{"formula": "monoclinic HfZrTiNi3PdAs4", "sg": "Pm", "xc": "r²SCAN", "hafnium electric field gradient (V_zz) [×10²¹ V/m²]": -8.76, "asymmetry parameter of the electric field gradient at Hf": 0.26, "magnitude of the Hf quadrupole coupling constant [MHz]": 714, "highest Hf NQR frequency [MHz]": 152, "zirconium electric field gradient (V_zz) [×10²¹ V/m²]": 5.64, "asymmetry parameter of the electric field gradient at Zr": 0.79}